DFT results

gas-phase reaction SiI3OC(CH3)(CHC(CH3)(O)) → CH3CCC(CH3)O + SiI3OH
functional: CCSD(T)//PBE0-D3(BJ)
remark: not checked against measurements
reaction enthalpy at 298 K: 135.3 kJ mol⁻¹

alpha-beryllia, sulfur substituting for oxygen
functional: r2SCAN with HSE06 band edges
remark: an unsure finite-size correction; the carriers may be the host's own; a charge may not be stable; the host's gap may be too narrow
transition level ε(+3/+4) measured from the VBM: 0.53 eV
transition level ε(+3/+4) measured down from the CBM: 9.04 eV
transition level ε(+2/+3) measured from the VBM: 0.62 eV
transition level ε(+2/+3) measured down from the CBM: 8.94 eV